First-principles data

r2SCAN on r2SCAN+rVV10 geometries run on clean W(110) surface, C atom (bonded to O, and to 4 W of the surface) of intact adsorbed CO, coverage 0.88 per nm² finished: net Bader charge of the carbon atom in the ground state = 0.06 e, q_Bader(C) with the core hole (hole charge included) = -0.56 e, ΔN_Bader of the adsorbate (core-hole state minus ground state, overestimates charge transfer) = 1.08
r2SCAN on r2SCAN+rVV10 geometries run on bare Ru(0001), C atom (bonded to 3 H and C; one of 2 alike) of intact adsorbed Ru(EtCp)2, coverage 0.99 per nm² (remark: at best metastable, as a reacted form is lower) finished: net Bader charge of the carbon atom in the ground state = 0.03 e, q_Bader(C) with the core hole (hole charge included) = -1.12 e, ΔN_Bader of the adsorbate (core-hole state minus ground state, overestimates charge transfer) = 0.48, full span of initial-state C 1s XPS shifts within the set of like atoms (highest − lowest) = 0.08 eV
r2SCAN on r2SCAN+rVV10 geometries run on a-SiO₂ functionalized with OH at 4.1 groups/nm², C atom (in a molecule with no bond to the surface; bonded to 2 H and 2 C; one of 2 alike) of intact adsorbed BuNH2, coverage 0.69 per nm² (remark: one small patch, and a learned potential made the glass; the surface is metastable, as it has a lower form) finished: net Bader charge of the carbon atom in the ground state = 0.02 e, q_Bader(C) with the core hole (hole charge included) = -1.05 e, ΔN_Bader of the adsorbate (core-hole state minus ground state, overestimates charge transfer) = 0.07, full span of initial-state C 1s XPS shifts within the set of like atoms (highest − lowest) = 0.22 eV
r2SCAN on r2SCAN+rVV10 geometries run on a-HfO₂ functionalized with OH at 6.7 groups/nm², C atom (bonded to 2 O and C) of intact adsorbed EtCOOH, coverage 0.84 per nm² (remark: one small patch, and a learned potential made the glass; less sure, as electrons probably drifted into a level that the hole pulls down) finished: q_Bader(C) with the core hole (hole charge included) = 0.44 e, ΔN_Bader of the adsorbate (core-hole state minus ground state, overestimates charge transfer) = 0.35
r2SCAN on r2SCAN+rVV10 geometries run on clean Mo(110) surface, C atom (in C6H6N; bonded to N and 2 C, and to Mo of the surface) of the adsorbed product of the step aniline → NHPh* + H* (aniline dissociates at a bond to H), coverage 0.89 per nm² (remark: the product may have lower forms) finished: net Bader charge of the carbon atom in the ground state = 0.27 e, q_Bader(C) with the core hole (hole charge included) = -0.85 e, ΔN_Bader of the adsorbate (core-hole state minus ground state, overestimates charge transfer) = 0.90
r2SCAN on r2SCAN+rVV10 geometries run on a-Al₂O₃ functionalized with OH at 7.2 groups/nm², C atom (bonded to 2 H, N and C) of intact adsorbed BuNH2, coverage 0.90 per nm² (remark: one small patch, and a learned potential made the glass; the surface is metastable, as it has a lower form) finished: net Bader charge of the carbon atom in the ground state = 0.32 e, q_Bader(C) with the core hole (hole charge included) = -0.74 e, ΔN_Bader of the adsorbate (core-hole state minus ground state, overestimates charge transfer) = 0.10
r2SCAN on r2SCAN+rVV10 geometries run on gaseous 1,1-dimethylhydrazine (Me2NNH2), C atom (bonded to 3 H and N; one of 2 alike), isolated molecule finished: net Bader charge of the carbon atom in the ground state = 0.38 e, q_Bader(C) with the core hole (hole charge included) = -0.76 e, full span of initial-state C 1s XPS shifts within the set of like atoms (highest − lowest) = 0.19 eV